La5ScAg6 (space group Immm)
functional: r²SCAN
ΔEf: -0.24 eV/atom

Sn2Ga3CoSc3 (space group P-62m)
functional: r²SCAN
ΔEf: -0.54 eV/atom

AgI3O8 (space group Pnc2)
functional: r²SCAN
ΔEf: -0.27 eV/atom

NiSrSb (space group P-6m2)
functional: r²SCAN+rVV10
ΔEf: -0.72 eV/atom

C12H9Cl2N5OZn2 (space group C2/c)
functional: r²SCAN+rVV10
ΔEf: -0.24 eV/atom

C12H12Cl6Cu2Zr (space group P21/m)
functional: r²SCAN+rVV10
ΔEf: -0.43 eV/atom

Rb2CuHgBr5 (space group Cmc21)
functional: r²SCAN+rVV10
ΔEf: -1.15 eV/atom

Ga2Ir2Co2TiHf (space group P-4m2)
functional: r²SCAN
ΔEf: -0.71 eV/atom

C16H18O2 (space group P21/c)
functional: r²SCAN+rVV10
ΔEf: -0.14 eV/atom

SnGaAg (space group Imm2)
functional: r²SCAN
ΔEf: 0.09 eV/atom

Ga2Au2Sc5 (space group Cmce)
functional: r²SCAN
ΔEf: -0.71 eV/atom

RaUO4 (space group Pbcm)
functional: r²SCAN
ΔEf: -3.39 eV/atom